RuSc5 (space group Cmmm); r2SCAN; spin polarization P of the electric current (P < 0 for minority spin) 0.00 %; ħω_p (minimum over directions) 1.58 eV; largest principal plasma frequency 2.26 eV; ρλ product 28.8 10⁻¹⁶ Ω m²; (ρλ)_min (best transport axis) 21.7 10⁻¹⁶ Ω m²; resistivity × electron MFP, worst axis 45.1 10⁻¹⁶ Ω m²
ZrTe3 (space group P21/m); r2SCAN+rVV10; ΔE_f -0.83 eV per atom
RuLiF6 (space group R-3); r2SCAN; largest site-resolved magnetic moment 1.62 Bohr magnetons; magnetisation μ_0M 0.00 T; energy of the lowest non-ferromagnetic order relative to the ferromagnetic state -3 meV per magnetic atom
(100) CdMg3S4 surface (space group P-43m); r2SCAN; surface energy γ 0.90 J m⁻²
C15 Cu2Mg; r2SCAN; elastic shear modulus 33 GPa; Young modulus 89 GPa [expt.: shear modulus 36 GPa (Voigt average from measured stiffnesses)]
Ir2Sc6O (space group P21/c); r2SCAN, with a core hole; average Sc 2p3/2 core-electron binding energy (CEBE) in the core-hole approach 398.71 eV; largest Sc 2p3/2 core-level shift between any two sites 0.15 eV
sylvite (KCl); G0W0 from r2SCAN; calculated smallest vertical QP gap minus fundamental QP gap (G₀W₀ without e–h interaction) 0.00 eV
AuPd7 (space group Fm-3m); r2SCAN; volume 15.3 A^3/atom